DFT results

Crystal; Symmetry; experimental value; Functional; Result
Ni3V2O8; Cmce; -; r2SCAN+U; "average linear TEC at T = 1000 K 9.0 10⁻⁶/K; average linear TEC at T = 1300 K 9.1 10⁻⁶/K"
Ni4YAs2; No. 136; -; DFT (r2SCAN); "average linear TEC at T = 1000 K 13.7 10⁻⁶/K; average linear TEC at T = 1300 K 14.0 10⁻⁶/K"
scheelite SrWO4; I41/a; -; DFT (r2SCAN); average linear TEC at T = 1000 K 13.2 10⁻⁶/K
Cr3AlB4; Pmmm; -; DFT (r2SCAN); "average linear TEC at T = 100 K 1.7 10⁻⁶/K; average linear TEC at T = 200 K 4.6 10⁻⁶/K; average linear TEC at T = 300 K 6.4 10⁻⁶/K; average linear TEC at T = 400 K 7.4 10⁻⁶/K; average linear TEC at T = 500 K 8.0 10⁻⁶/K; average linear TEC at T = 700 K 8.6 10⁻⁶/K"
MgHf2O5; Cmcm; -; DFT (r2SCAN); "average linear TEC at T = 1000 K 7.2 10⁻⁶/K; average linear TEC at T = 1300 K 7.3 10⁻⁶/K"
ordered Mg0.25Zn0.75Se; No. 215; -; DFT (r2SCAN); "average linear TEC at T = 100 K 3.4 10⁻⁶/K; average linear TEC at T = 200 K 6.5 10⁻⁶/K; average linear TEC at T = 300 K 7.4 10⁻⁶/K; average linear TEC at T = 400 K 7.8 10⁻⁶/K; average linear TEC at T = 500 K 8.0 10⁻⁶/K; average linear TEC at T = 700 K 8.1 10⁻⁶/K"
Sn3TiO8; No. 71; -; DFT (r2SCAN); "average linear TEC at T = 100 K 1.1 10⁻⁶/K; average linear TEC at T = 200 K 3.1 10⁻⁶/K; average linear TEC at T = 300 K 4.4 10⁻⁶/K; average linear TEC at T = 400 K 5.1 10⁻⁶/K; average linear TEC at T = 500 K 5.6 10⁻⁶/K; average linear TEC at T = 700 K 6.0 10⁻⁶/K"
ordered Mg0.75Cd0.25O; No. 31; -; DFT (r2SCAN); average linear TEC at T = 1300 K 7.6 10⁻⁶/K
rhombohedral BiFeO3; R3c; -; r2SCAN+U; "average linear TEC at T = 1000 K 10.1 10⁻⁶/K; average linear TEC at T = 1300 K 10.2 10⁻⁶/K"
orthorhombic CoMnGe; -; -; DFT (r2SCAN); "average linear TEC at T = 100 K 7.3 10⁻⁶/K; average linear TEC at T = 200 K 11.2 10⁻⁶/K; average linear TEC at T = 300 K 12.4 10⁻⁶/K; average linear TEC at T = 400 K 13.0 10⁻⁶/K; average linear TEC at T = 500 K 13.3 10⁻⁶/K; average linear TEC at T = 700 K 13.7 10⁻⁶/K"
ruthenium diboride; No. 59; -; DFT (r2SCAN); "average linear TEC at T = 100 K 1.3 10⁻⁶/K; average linear TEC at T = 200 K 3.4 10⁻⁶/K; average linear TEC at T = 300 K 4.9 10⁻⁶/K; average linear TEC at T = 400 K 5.9 10⁻⁶/K; average linear TEC at T = 500 K 6.4 10⁻⁶/K; average linear TEC at T = 700 K 7.0 10⁻⁶/K"
iron(II) oxide; No. 15; -; r2SCAN+U; average linear TEC at T = 1000 K 12.7 10⁻⁶/K
silica; No. 20; SiO2 (amorphous, fused quartz fiber): linear thermal expansion coefficient 0.5 10⁻⁶/K; DFT (r2SCAN); "average linear TEC at T = 200 K -3.6 10⁻⁶/K; average linear TEC at T = 300 K -1.5 10⁻⁶/K; average linear TEC at T = 400 K -0.3 10⁻⁶/K; average linear TEC at T = 500 K 0.5 10⁻⁶/K; average linear TEC at T = 700 K 1.3 10⁻⁶/K; average linear TEC at T = 1000 K 1.8 10⁻⁶/K"
rock-salt niobium carbide; No. 225; -; DFT (r2SCAN); "average linear TEC at T = 1000 K 8.4 10⁻⁶/K; average linear TEC at T = 1300 K 8.5 10⁻⁶/K"
PtYAs; No. 194; -; DFT (r2SCAN); average linear TEC at T = 1000 K 11.5 10⁻⁶/K
niobium digermanide; No. 180; -; DFT (r2SCAN); "average linear TEC at T = 100 K 6.2 10⁻⁶/K; average linear TEC at T = 200 K 9.0 10⁻⁶/K; average linear TEC at T = 300 K 9.8 10⁻⁶/K; average linear TEC at T = 400 K 10.0 10⁻⁶/K; average linear TEC at T = 500 K 10.2 10⁻⁶/K; average linear TEC at T = 700 K 10.3 10⁻⁶/K"